Simulation summary

Compound, Symmetry, Method, Remark, E_f [eV/atom]
AlInSi2O7, C2, AM05, -, -2.6
ZrLiAg, P4/nmm, vdW-DF, doubtful: it includes the strain energy of another functional's geometry, 0.0